Pd5Sn (C2, No. 5) by r2SCAN+SOC (remark: doubtful: it includes the strain energy of another functional's geometry) -> ΔH_f -0.3 eV per atom
LaAl2GaN4 (Pmm2) by RPA@r2SCAN -> ΔH_f -1.0 eV per atom
CsGaC2S6 (R-3, No. 148) by r²SCAN -> ΔH_f -0.2 eV per atom
Mg3ZnAg2 (P4/mmm) by PET-MAD-S 1.6 (machine-learned potential) -> ΔH_f -0.2 eV per atom
CaHfN2 (I4_1/amd, No. 141) by SCAN+rVV10 -> ΔH_f -1.8 eV per atom
In4AlP4As (I-4m2, No. 119) by r2SCAN+rVV10 -> ΔH_f -0.4 eV per atom
LaAlCO (R-3m, No. 166) by SevenNet-l3i5+D3(BJ) (machine-learned potential) -> ΔH_f -1.5 eV per atom
TiVCSi (Pmm2, No. 25) by LDA (remark: doubtful: it includes the strain energy of another functional's geometry) -> ΔH_f -0.3 eV per atom
AgCuCdSnSe3S (P1, No. 1) by HSE06 -> ΔH_f -0.5 eV per atom
LiLuS2 (P-3m1, No. 164) by WC -> ΔH_f -1.9 eV per atom
ZnGa2S2Te2 (C2, No. 5) by PBEsol -> ΔH_f -0.5 eV per atom
TaNbRu4Rh2 (P4/mmm) by HSE06 (remark: doubtful: it includes the strain energy of another functional's geometry) -> ΔH_f -0.4 eV per atom
Sr2CuZn (Amm2, No. 38) by PBEsol -> ΔH_f -0.1 eV per atom
TiOs2Sn (Fm-3m) by SevenNet-l3i5 (machine-learned potential) -> ΔH_f -0.3 eV per atom
ZrV5W2 (I4/mmm, No. 139) by HSE06 -> ΔH_f 0.1 eV per atom
Sc3Pt2 (P-3m1) by HSE06 -> ΔH_f -1.2 eV per atom